DFT results

Crystal	Symmetry	System	Theory	Remark	Result
a Si dangling bond (backed by three C) near the interface of SiO2 on the polar faces of 4H-SiC	-	0.8 Å into the 4H-SiC from interface 1, the Si face, (0001), of 4H-SiC against SiO2, total charge 0, reaction: Si-H → bare Si + H in a nearby bond	r2SCAN + harmonic transition-state theory	one path at one site in one model; the bonds that change differ from those named; the reactants have a lower arrangement; a lower spin state wasn't relaxed; only H's modes are counted, with one too many at the saddle; no tunnelling; the same calculation in HSE06 missed its lab check	hydrogen-to-deuterium isotope effect on the forward reaction rate at 125 °C 1.3; hydrogen-to-deuterium isotope effect on the forward reaction rate at 400 °C 1.2
the reaction Mo((CH3)3CN)* → Mo* + (CH3)3CN* on Mo(110) precovered with 10.7 O per nm²	-	1.12 nm² cell	harmonic transition-state theory on r2SCAN+rVV10//rev-vdW-DF2	the same calculation in rev-vdW-DF2 missed its lab check on clean surfaces' barriers; the layer rearranges into a higher form than its reference, and a lower one may exist; the layer has a lower arrangement that the search missed; no saddle, and the path may rise further	log10 of the forward rate constant in s⁻¹ at 200 °C 9.0; log10 of the forward rate constant in s⁻¹ at 300 °C 9.5; log10 of the forward rate constant in s⁻¹ at 400 °C 9.9
pristine Cu(111) against a β-Si3N4(0001) surface carrying 6.0 OH and 6.0 NH groups per nm²	-	initial uptake of HfCl4 after the inhibitor acetylacetone (enol) (100 Pa; a layer with a one-molecule gap in each cell wherever it stays), gas-phase precursor at a pressure of 10 Pa	transition-state theory on optB88-vdW//r2SCAN+rVV10 (no better than guessing on published processes)	r2SCAN+rVV10 missed its lab check on sticking probabilities; first steps on ideal surfaces, not a film's selectivity; the limits are for a further step that takes 1 s or no time; the slab has a lower form; this approach missed its lab check on selectivity; uptake on Cu(111) may be too high; uptake on hydroxylated Si3N4 may be too low	lower limit of log10(uptake rate on Cu(111) / uptake rate on hydroxylated Si3N4) at 150 °C -8.1; lower limit of log10(uptake rate on Cu(111) / uptake rate on hydroxylated Si3N4) at 250 °C -9.6; lower limit of log10(uptake rate on Cu(111) / uptake rate on hydroxylated Si3N4) at 350 °C -4.6; upper limit of log10 of the uptake rate on Cu(111) over that on hydroxylated Si3N4 at 150 °C 6.5; upper limit of log10 of the uptake rate on Cu(111) over that on hydroxylated Si3N4 at 250 °C 6.2; upper limit of log10 of the uptake rate on Cu(111) over that on hydroxylated Si3N4 at 350 °C 6.0
a-HfO2 on a-SiO2	-	added F atom (bonded to 1 Si at 1.63 Å and 1 Hf at 2.33 Å with an angle of 125°; 0.1 Å into the amorphous HfO2 from the interface) at an O vacancy with added F (charge +1; 0.1 Å into the amorphous HfO2 from the interface) in a stack	HSE06 ΔSCF	atoms' shifts narrowly missed their lab check; one small model of the interface	F 1s BE vs. amorphous HfO2 VBM (calibrated to one measured line) 685.33 eV
1,3-dimethylimidazol-2-ylidene adsorbed on bare Cu2O(111)	-	adsorbed as the whole molecule, 0.81 per square nanometre	HSE06-D3//r2SCAN+rVV10	at best metastable, as a reacted form is lower in r2SCAN+rVV10	adsorption energy (negative if bound) -2.69 eV
TiN(111), with a full layer of NH in the places of the next N	-	band of the bend of NH bonded to three Ti (the 2nd highest in wavenumber of 3 such; 10 modes per cell), 0.9 nm² surface cell	PBEsol	not checked against measurements; an idealized termination; less sure, as it couples to atoms that were held	absolute IR intensity A per cell (E-field perpendicular to the surface) 0.0 km/mol
solid In(iPr-guan)3	-	molecular crystal, space group P-1, 2 formula units per primitive cell	rev-vdW-DF2	this method missed its lab check on differences between like compounds	change in zero-point vibrational energy (ZPVE) upon sublimation -4.5 kJ/mol
single Cu atom inserted into an organosilicate glass network (SiCOH) with a 2:3 ratio of methyl groups to Si atoms	-	charge state q = 0, lowest-energy site per supercell, averaged over supercells	r²SCAN	not checked against measurements; the glass is a bond-switching model	solution energy with respect to elemental bulk Cu 3.43 eV; solution energy relative to an isolated Cu atom -0.46 eV
Br adsorbed on clean Ru(0001), coverage 5.3 nm⁻²	-	removal of one surface atom as RuBr4(g), 0.76 nm² supercell	RPBE//r2SCAN+rVV10	not checked against measurements; an upper bound	E_rem, lowest value among the sites found, any ligands sourced from the surface 8.20 eV
the gas-phase dissociation BeF → Be + F	-	-	r2SCAN-D4//ωB97X-D3(BJ)	not checked against measurements	bond dissociation energy at 0 K 6.11 eV
Si–H bond cleavage in Si(OH)F2-H by F⁻ in aqueous solution	-	with 3 extra explicit water molecules and 1 M etchant, via an associative route	r2SCAN-D4/SMD//B3LYP-D4	this method missed its lab check; no saddle was found, so a constrained structure stands in for it	G_rel of the 1st TS (forming Si–F bond, 25 °C, zero at separated reactants) 14.8 kJ/mol
free-standing fluorite (Fm-3m) CeO2(110) slab with 8 cation layers	-	surface loading of 2 H2O for every 42 Å² of each face	one-shot HSE06 on r2SCAN+rVV10 orbitals and geometries	not checked against measurements; sensitive to the arrangement of H; one-shot gaps come out too wide in this compound; the k-mesh can miss a band edge	electron affinity from the bulk CBM, averaged over both surfaces 1.86 eV
Gd,Sc-codoped polar orthorhombic (Pca2_1) ZrO2 with Gd on 3.12% and Sc on 3.12% of the cation sites and compensating vacancies on 1.56% of the O sites	-	zero pressure, one Zr30GdScO63 SQS	r²SCAN	-	average low-frequency dielectric constant at constant strain 25.7; ε_aa(0) at fixed strain, a being the long axis 21.6; ε_b at fixed strain (static) 27.4; low-frequency dielectric constant along [001], the polar axis, at constant strain 28.2
pristine (001) facet of C54-type TiSi2	-	surface Ti atom (bonded to 8 Si, and to Cl and Zr of the adsorbate; level with the adsorbate-free surface's top heavy atom; one of 2 alike) beside intact adsorbed ZrCl4, adsorbed at a surface density of 0.64 × 10¹⁴ per cm²	r2SCAN ΔSCF on r2SCAN+rVV10 geometries	its lab check passed, but had no case like this; the thin slab distorts; the surface is metastable, as it has a lower form; partly dissociated, with a bond stretched by over 18%; its calibration, in a metal, may not carry over	Ti 2p3/2 core-level binding energy relative to E_F (calibrated against one experimental peak) 453.96 eV
MoO2(NH2)Br2* → MoO2Br2* + NH2* on the Mo/N-terminated β-Mo2N(001) surface	-	-	r2SCAN+rVV10//rev-vdW-DF2	this method puts whole depositions too far uphill	ΔE_r (each adsorbed species calculated separately) -0.66 eV
OH-terminated α-cristobalite SiO2(101) with 4.9 single Si-OH groups per nm²	-	band of the Si-H stretch of SiH3 bonded to O (2 modes per cell) at the reacting site after the step Hf-O-H* + SiH3(NiPr2) → Hf-O-SiH3* + HNiPr2 (earlier: HfCl4 binds at O-H and loses Cl as HCl, then H2O replaces the grafted group's Cl with OH, releasing HCl (three times)), 1.6 nm² surface cell	r2SCAN+rVV10	such values missed their lab check in r2SCAN+rVV10; the product may have lower forms	harmonic freq. (intensity-weighted avg.) 2221 cm-1; fundamental frequency in the Morse oscillator model 2146 cm-1; ν̃_harm with H replaced by ²H 1594 cm-1
pristine W(110)	-	reaction Mo(NMe2)4 → Mo(NMe2)3* + NMe2* (Mo(NMe2)4 = tetrakis(dimethylamido)molybdenum), surface cell area 1.13 nm²	r2SCAN+rVV10	this method missed its lab check on barriers; a higher saddle may lie on the way; a lower, reacted state exists; other bonds change too; the adsorbed molecule has a nearly broken bond	ΔE‡ (from the adsorbed state) 0.05 eV
RhFCl⁻ + F dissociation channel of electron attachment to an isolated RhF2Cl molecule	-	-	CCSD(T)//ωB97X-D3(BJ)	not checked against measurements	0 K thermochemical threshold energy -0.11 eV
SrAg2Ge2	I4/mmm	-	r2SCAN+SOC	not checked against measurements	(ħω_p,a)² 23.4 eV²; cc component of the squared intraband plasma frequency, (ħω_p,cc)² 36.6 eV²
tetragonal (P42/nmc) ZrO2 with Sc on 6.25% of the cation sites and compensating vacancies on 1.56% of the O sites	-	clamped to the polar phase's (111) plane at +3% biaxial strain, in its own lowest orientation, one quasi-random Zr30Sc2O63 cell	r2SCAN+rVV10	the tetragonal cell is distorted, and is tetragonal only on average	volume per cation site 34.51 Å³; mean biaxial stress (tension positive) 4.3 GPa
loss of hydrogen from SiH3N(C(CH3)(NCH3))(CH3)* to form SiH2N(C(CH3)(NCH3))(CH3)* and H* on the Si-terminated (111) facet of CoSi2	-	-	rev-vdW-DF2	this method missed its lab check; the saddle is mainly another motion than the bond's breaking	E_a from the adsorbed reactant 0.43 eV; transition-state energy referenced to the vapour-phase reactant -0.67 eV
InGaZnO4 (amorphous, low density, 5.53 g/cm³)	-	O atom (neighbours Zn at 1.92 Å (which has 4 O), Zn at 1.96 Å (4 O), Zn at 2.01 Å (4 O), Ga at 2.08 Å (5 O)), quenched sample no. 6, free of defects	r²SCAN	not checked against measurements; a learned potential made the glass	O 1s binding energy shift without final-state effects, relative to the O average in the defect-free film 0.07 eV
wurtzite GaN	P63mc	Cr on Ga's site, charge +1, spin 1, about C3v symmetry, nucleus: Cr with 4 N at 1.87 to 1.88 Å, part of the defect and with the most spin	PBEsol on HSE06 geometries	transition-metal guests' couplings missed their lab check; the orbital term is left out, and may be large	isotropic ⁵³Cr hyperfine coupling constant 19.8 MHz; chromium-53 anisotropic hyperfine coupling T (A∥ = a_iso + 2T) -1.06 MHz
decomposition SiClI3* → SiClI2* + I* over Ni-terminated δ-Ni2Si(100), indexed with b < a < c	-	-	r2SCAN+rVV10//rev-vdW-DF2	the same calculation in rev-vdW-DF2 missed its lab check; the saddle has no imaginary mode on a rigid slab; the barrier may be too low, as DFT didn't follow the whole path; the saddle is mainly another motion than the bond's breaking	E_a from the adsorbed reactant 0.11 eV; transition-state energy referenced to the vapour-phase reactant -1.96 eV